Calculated properties

Q: What does r²SCAN give for the (11$\bar{2}$0) face of PtPdGe [P3m1] (4.1 Å thick film)?
A: The surface energy γ is 1.38 J m-2.

Task: estimate the HSE06 result for the (101) face of Zn$_{5}$Pd$_{4}$Rh [P4/mmm] (8.9 Å thick film).
Answer: vacuum work function 4.19 eV